Calculations on Ag2PbSnO4 (P-3m1) (at 4 GPa) with r2SCAN yield an electronic density of states near the Fermi level (within about 0.2 eV) of 0.316 states/eV per atom.

Calculations on AuPdSn2 (P-3m1) (on the lattice of AuInSn2) with PBE yield an electronic density of states near the Fermi level (within about 0.2 eV) of 0.443 states/eV per atom and a mean Fermi speed of 8.229 10⁵ m/s.

Calculations on bct tin (I4/mmm) with PBEsol yield an electronic density of states near the Fermi level (within about 0.2 eV) of 0.529 states/eV per atom and a mean Fermi speed of 15.51 10⁵ m/s.

With r2SCAN, we obtain for CoPdNi2Ge4 (Pm) an electronic density of states near the Fermi level (within about 0.2 eV) of 0.288 states/eV per atom.